Calculated properties

* hexagonal MoSi₂ in P6₂22, C40 structure, (0001)[011̄0] shear, all other stress components relaxed: r²SCAN (remark: treated as a metal, though r2SCAN gives it a small gap) lowest q = 0 optic-mode frequency at shear strain γ = 21% (negative for an unstable mode) 3.12 THz
* cubic RhSi in P2₁3, B20 structure, [110] uniaxial tensile loading, lateral stresses relaxed to zero: r²SCAN lowest q = 0 optical-mode frequency at 10% tensile strain, with imaginary frequencies reported as negative 1.86 THz
* tetragonal Al₃Ta in I4/mmm, D0₂₂, compression along [110] with every stress except the axial one relaxed: r²SCAN minimum phonon frequency over q-points commensurate with a small supercell at a compressive strain of 12% (excluding acoustic modes at Γ, imaginary given as negative) 2.04 THz
* PtAl2 in Fm-3m, fluorite-type structure, under a constant hydrostatic pressure of 8 GPa, in tension along [111], other stresses relaxed, stress and strain counted from the hydrostatic state: r²SCAN (remark: past the first instability in r2SCAN) lowest phonon frequency at 10% tensile strain (small-supercell wavevectors, translational modes excluded, negative if imaginary) 0.74 THz, lowest phonon frequency at 12.5% tensile strain (small-supercell wavevectors, translational modes excluded, negative if imaginary) -0.73 THz, lowest phonon frequency at 18.8% tensile strain (small-supercell wavevectors, translational modes excluded, negative if imaginary) -1.85 THz, lowest phonon frequency at 30% tensile strain (small-supercell wavevectors, translational modes excluded, negative if imaginary) -3.84 THz
* hexagonal BN in P6₃/mmc, layered hexagonal, shear on the (0001) plane toward [11̄00], all other stress components held at zero: r²SCAN+rVV10 frequency of the softest non-translational phonon mode in a small supercell under 7% shear strain (negative values denote imaginary modes) 1.31 THz
* CdSe in F-43m, in shear on (111) along [11-2], other stresses relaxed: r²SCAN frequency of the softest non-translational phonon mode in a small supercell under 42% shear strain (negative values denote imaginary modes) 0.58 THz
* cubic CaO in Fm3̄m, tensile loading in the [111] direction, uniaxial stress state: r²SCAN lowest phonon frequency at 15% tensile strain (small-supercell wavevectors, translational modes excluded, negative if imaginary) 2.19 THz, lowest phonon frequency at 17.5% tensile strain (small-supercell wavevectors, translational modes excluded, negative if imaginary) -0.30 THz